DFT results

r²SCAN predicts that oxygen vacancy (V_O) close to the interface between amorphous Al2O3 and amorphous SiO2 (4.5 Å deep in the a-SiO2 layer measured from interface 2, bonded to 2 Si) (remark: one site in one model; shallow levels aren't counted) has a stable charge with the Fermi level at the VBM of amorphous Al2O3 of 2 e and a stable charge with the Fermi level at the CBM of amorphous Al2O3 of 0.00 e.